{"compound": "A-site-ordered perovskite Cu3Mn4ThO12", "method": "r2SCAN", "spin wave (SW) bandwidth WSW [meV]": 132, "spin stiffness D [meV Å²]": 448, "exchange stiffness [pJ/m]": 9.9}
{"compound": "amorphous Co0.79Hf0.13B0.08", "method": "r2SCAN", "remark": "a learned potential made the glass; the density missed its lab check", "mean coordination by solid-angle shells": 12.210, "mean bond length by solid-angle shells [Å]": 2.54}